DFT results

gamma-TiAl by r2SCAN -> density 3.87 g/cm³, energy above competing phases -21 meV/atom, cohesive energy 4.58 eV/atom, states at Fermi level 0.78 per eV per atom [measured: TiAl (L1_0, P4/mmm): cohesive energy 4.51 eV per atom; TiAl (γ, L1_0, P4/mmm): density 3.837 g/cm³]
Na2Zn(CO3)2 (space group No. 148) by r2SCAN -> density 3.37 g/cm³, energy above competing phases 2 meV/atom, cohesive energy 5.00 eV/atom
elpasolite Cs2LiYCl6 by r2SCAN+rVV10 -> density 3.40 g/cm³, energy above competing phases -28 meV/atom, cohesive energy 4.08 eV/atom [measured: density 3.31 g/cm³]
CsScO2 (cesium scandium oxide) (space group No. 227) by r2SCAN -> density 3.81 g/cm³, energy above competing phases 65 meV/atom, cohesive energy 5.45 eV/atom
cubic K2LiAlF6 by r2SCAN -> density 3.15 g/cm³, energy above competing phases -34 meV/atom, cohesive energy 4.71 eV/atom [measured: K2LiAlF6 (high-temperature form, P3m1): density 2.996 g/cm³ (single crystal, directly measured density)]
YOI (space group No. 12) by r2SCAN+D4 -> density 4.90 g/cm³, energy above competing phases 26 meV/atom
KZnSb (potassium zinc antimonide) (space group No. 194) by r2SCAN+rVV10 -> density 4.12 g/cm³, energy above competing phases -99 meV/atom, cohesive energy 2.30 eV/atom
LiSiB (space group No. 216) by r2SCAN -> density 2.45 g/cm³, energy above competing phases 38 meV/atom, cohesive energy 4.32 eV/atom
cubic CaZrF6 (space group No. 225) by r2SCAN -> density 2.62 g/cm³, energy above competing phases 33 meV/atom, cohesive energy 5.74 eV/atom
MoH2 (space group Fm-3m) by r2SCAN -> density 7.67 g/cm³, energy above competing phases 75 meV/atom, cohesive energy 3.36 eV/atom, states at Fermi level 0.38 per eV per atom
OsAs2 (osmium arsenide) (space group No. 140) by r2SCAN -> density 11.51 g/cm³, energy above competing phases 568 meV/atom, cohesive energy 4.33 eV/atom, states at Fermi level 0.44 per eV per atom [measured: OsAs2 (omeiite, Pnnm): density 11.21 g/cm³]
half-Heusler ThRhSb by r2SCAN+rVV10 -> density 10.18 g/cm³, energy above competing phases -100 meV/atom, cohesive energy 6.15 eV/atom
YAgSe2 (space group P3m1) by r2SCAN -> density 5.58 g/cm³, energy above competing phases 19 meV/atom, cohesive energy 4.43 eV/atom [measured: YAgSe2 (orthorhombic, AgErSe2 type, P212121): density 5.79 g/cm³ (X-ray density)]